| Compound | Case | Theory | Remark | Result |
|---|---|---|---|---|
| otherwise adsorbate-free Si(001)(2×1) | band of the bend of SiH bonded to Ge and two Si (the higher in wavenumber of 2 such; one mode per cell) at the reacting site before the step H* + Cl* → HCl(g) (at the two atoms of one dimer (Si-H and Ge-Cl)), 2.4 nm² per periodic cell | PBEsol | not checked against measurements; rough, from few k-points | IR intensity per cell summed over both in-plane directions 720 km/mol |
| α-cristobalite SiO₂(101) with a single-silanol density of 4.9 nm⁻² | band of the bend of CH bonded to two C and Ru (mixed with the C-C stretch of CH bonded to two C and Ru; the 4th highest in wavenumber of 5 such; 2 modes per cell) at the reacting site after the step O-H* + RuCp2 → O-Ru(C5H5)* + CpH, 1.6 nm² per periodic cell | rev-vdW-DF2 | not checked against measurements; the product may have lower forms | infrared band strength per cell for out-of-plane polarisation 22 km/mol |
| β-Si₃N₄(0001) with surface densities of 6.0 nm⁻² for NH₂ and 6.0 nm⁻² for NH | band of the symmetric C-H stretch of CH3 bonded to Si (2 modes per cell) at the reacting site after the step N-H* + SiMe2(NMe2)2 → N-SiMe2(NMe2)* + HNMe2, 1.5 nm² per periodic cell | r²SCAN+rVV10 | not checked against measurements; the product may have lower forms | infrared band strength per cell for out-of-plane polarisation 5.0 km/mol |
| (101̄0) surface of AlN with one NH₂ group bonded to each outermost aluminum and one hydrogen atom to each outermost nitrogen | band of the antisymmetric Al-N stretch of NH bonded to three Al (mixed with the skeletal bend at NH bonded to three Al; skeletal bend at Al bonded to four N; 9 modes per cell), 0.9 nm² per periodic cell | r²SCAN+rVV10 | not checked against measurements | infrared band strength per cell for out-of-plane polarisation 3.0 km/mol |